Computed values

At the RPBE on rescaled r2SCAN geometries level, the W-O pair (W on Cu's site and interstitial O) in Cu (Fm-3m) (108-site supercell, 1.89 Å apart, sharing 3 host neighbours, O beside 3 Cu) (remark: not checked against measurements) shows a binding energy (positive if they attract) of 0.591 eV.